DFT results

- zinc- and titanium-codoped wurtzite AlN, with 8.33% and 8.33% of cation sites occupied, respectively, 0% biaxially strained (0001) film, disorder represented by a single Al₄₀Zn₄Ti₄N₄₈ SQS, concerted polarization flip through the flat-layered hexagonal structure: r2SCAN+rVV10 V_TS per cation 19.01 Å³, lattice parameter ratio c/a of the transition-state structure 1.421, calculated band-gap energy (at the transition state) 1.4 eV
- amorphous In-Ga mixed oxide with a molar In-to-Ga ratio of 1:5, O atom (bonded to 1 In and 2 Ga; 3.18 Å from the defect) at interstitial H (charge +1; as a hydroxyl; nearest metals Ga at 2.3 Å, In at 2.6 Å, Ga at 2.7 Å, In at 2.9 Å and In at 2.9 Å): r2SCAN meta-GGA (remark: not checked against measurements; a learned potential made the glass; without the cell's charged background, about 0.2 eV higher per unit of positive charge; with the core hole its sign may differ) initial-state chemical shift of the O 1s binding energy from its mean in the defect-free film 0.77 eV, O 1s binding energy shift without final-state effects, relative to the same atom in the absence of the defect 0.48 eV
- cubic Y2O3 (Ia-3), N on O's site next to Si on Y's site, charge -1, spin 1/2, on the Y site with 6 O at a mean 2.28 Å, about C1 symmetry, nucleus: Y with 6 O at 2.22 to 2.78 Å, 3.89 Å from the atom with the most spin: r2SCAN on HSE06 geometries (remark: hardly checked against measurements for such a metal; this charge is never the stable one; the orbital term is left out, and may be large; the isotropic part lacks core polarization) A_iso(⁸⁹Y) -66.7 MHz, anisotropic ⁸⁹Y hyperfine parameter b (A∥ = a + 2b) -5.57 MHz
- monoclinic HfO₂ (P2₁/c), complex of a substitutional tungsten impurity at the hafnium site and a substitutional scandium impurity at the hafnium site (W(Hf)–Sc(Hf)), charge +2, spin 1/2, about C1 symmetry, nucleus: Sc with 7 O at 2.09 to 2.30 Å, part of the defect, 2.18 Å from the atom with the most spin: PBEsol on HSE06 geometries (remark: transition-metal guests' couplings missed their lab check) isotropic ⁴⁵Sc hyperfine coupling constant A_iso -6.70 MHz, axial ⁴⁵Sc HFC parameter b (A_∥ = A_iso + 2b) 0.33 MHz
- transition state in the aqueous oxidation of the Ge-Ge bond of GeH(GeH3)2-GeH3 (a cluster model of germanium) by H2O2 with HF, 3 further explicit waters, etchant at 1 mol/L, its parts already together, one-step oxidation; at this point: 2 Ge-O bonds form, Ge-Ge breaks, O-O breaks and H transfer: ωB97M-V/SMD//B3LYP-D4 (remark: probably too high, as this functional overestimates saddles with a long O-O bond) WBI of the Ge–Ge bond to the leaving group 0.70, IAO charge on the central Ge atom 0.12 e, intrinsic atomic orbital (IAO) charge of the departing germanium 0.38 e, Ge-O Wiberg bond order (forming bond) 0.23
- zinc blende GaAs (F-43m), substitutional iridium impurity at the gallium site (Ir(Ga)), charge 0, spin 1, about Cs symmetry, nucleus: As with 1 Ir at 2.41 Å and 3 Ga at 2.46 to 2.47 Å, 2.41 Å from the atom with the most spin: DD-PBE0 on HSE06 geometries (remark: the ground state is unsure) ⁷⁵As nuclear quadrupole coupling constant -16.5 MHz, Voronoi spin population of the atom 0.156 electrons
- Si₂Cl₆ adsorbed on (100)-oriented, Co/Si-terminated CoSi after predeposition of 20.5 Co atoms per nm², surface cell area 1.17 nm²: RPBE//rev-vdW-DF2 (remark: the same calculation in rev-vdW-DF2 missed its lab check on clean surfaces; it may split as it lands) chemisorption or physisorption energy (negative if bound) 0.92 eV
- Re diffusion in bulk Ru: RPBE (remark: the same calculation in r2SCAN missed its lab check) Q (formation + migration) 4.95 eV
- hydroxylated α-Al₂O₃(0001) (15.3 bridging OH/nm²), surface Al atom (bonded to 5 O; 1.4 Å below the adsorbate-free surface's top heavy atom) beside the adsorbed product of the step O-H* + WCl5 → O-WCl4* + HCl, adsorption density 0.73 nm⁻²: PBEsol ΔSCF on r2SCAN+rVV10 geometries (remark: its lab check passed, but had no case like this; its calibration, in a metal, may not carry over; the product may have lower forms) Al 2p3/2 binding energy (referenced to the vacuum level of the adsorbate-free surface, calibrated to one measured line) 77.80 eV
- rhombohedral LaAlO₃ (R-3c), substitutional nitrogen impurity at the oxygen site (N(O)), N↑ − N↓ equivalent to 0 μB at q = +3 and 1 μB at q = +2, higher-lying local minimum at q = +2: HSE06 hybrid DFT (remark: it has rearranged away from the named sites; one charge is never the lowest (negative U); such barriers missed their lab check, and real ones can be far lower) classical hole capture barrier at charge +2 from the configuration coordinate diagram 2.07 eV
- bismuth adatom on iridium (100): r2SCAN+rVV10 minimum adatom–Ir distance at the TS of the lowest-barrier hop 2.62 Å, adatom height at the transition state of the easiest hop, relative to the clean surface's outermost atom 2.23 Å, atoms-in-molecules (AIM) charge at the saddle point of the minimum-barrier hop 0.62 e, absolute Hirshfeld spin moment of the adatom at the saddle point of the easiest hop 0.00 Bohr magnetons
- amorphous In2O3, O atom (neighbours In at 2.11 Å (which has 6 O), In at 2.11 Å (6 O), In at 2.27 Å (6 O), In at 2.64 Å (6 O)), defect-free, quenched sample 5: LAK ΔSCF on r2SCAN geometries (remark: not checked against measurements; a learned potential made the glass) O 1s XPS binding energy shift vs. the mean over O atoms in the defect-free film -0.12 eV
- orthorhombic (Pca2_1) HfO₂(111) ferroelectric capacitor with Ru(0001) electrodes at zero bias, 6 cation planes thick, hcp Ru strained to fit the film, abrupt single-domain model, polarization counted from cubic fluorite, with 1 O removed for each outermost cation at its top interface, polarized toward the top interface: RPBE on r2SCAN+rVV10 geometries (remark: not checked against measurements; includes any change in the interface's reconstruction) reduction energy of the stoichiometric interface (relative to O₂ at 0 K, uncorrected) 3.57 eV per O removed
- Pca2₁ ZrO₂ with La on 6.25% and Ta on 6.25% of the cation sites, (001) film with ε_xx = ε_yy = 0% in the film plane, one Zr₂₈La₂Ta₂O₆₄ SQS supercell, homogeneous reversal via space group Pbcm, O atoms traversing the cation planes: r2SCAN+rVV10 (remark: this method missed its lab check; real films switch at far lower fields) intrinsic coercive field from the maximum slope of the switching path, forward 13.6 MV/cm, intrinsic E_c from the steepest slope of the path (backward) 13.4 MV/cm
- extra O atom at an interstitial site near the amorphous Al₂O₃/amorphous In₃GaZn₂O₈ interface, site 3.4 Å deep on the a-In₃GaZn₂O₈ side of interface 2, coordination 1 In + 1 O + 1 Zn for q = 0, 1 In + 2 Zn for q = -2: r2SCAN meta-GGA (remark: one site in one model; the glass itself may hold the carrier; the defect moves or rebonds away from this site; not converged with the cell's size; its depth differs with its charge; the same calculation in HSE06 missed its lab check) (0/-2) charge transition level above the a-In₃GaZn₂O₈ VBM 0.50 eV
- Re (P63/mmc), O trapped at a vacancy, O next to 3 Re, including the vacancy's formation, O taken from H2O with release of H2: r2SCAN+rVV10 on rescaled r2SCAN geometries (remark: not checked against measurements) E_sol (no ZPE) 3.63 eV, dissolution energy with r2SCAN zero-point correction 3.41 eV